At the GGA-PBE level, ScAs (P63/mmc) shows a crystallographic density Dx of 4.68 g/cc, a formation energy ΔEcp relative to the most competing phases of 76 meV atom⁻¹, a cohesive energy Ec of 4.85 eV/atom and a DOS(EF) of 0.16 per eV per atom. Measurements on ScAs (Fm-3m) find a cohesive energy of 227 kcal/mol (six-coordinate structure).
According to r²SCAN, Al2Rh2V (P4mm, no. 99) has a crystallographic density Dx of 7.70 g/cc, a cohesive energy Ec of 5.44 eV/atom and a DOS(EF) of 0.286 per eV per atom.